Q: What does DFT-r2SCAN give for S on O's site next to interstitial H in monoclinic HfO2 (P21/c) (charge +3, at a 3-fold site of O, C1 symmetry, atom: the defect's H, with 1 O and 1 Hf as neighbours)?
A: The bond angle O-H-Hf is 69 degrees, the distance H···O (to the nearest acceptor that the O-H faces) is 1.89 Å, the distance O···O (to the nearest acceptor that the O-H faces) is 2.57 Å and the angle O-H···O (to the nearest acceptor that the O-H faces) is 124 degrees.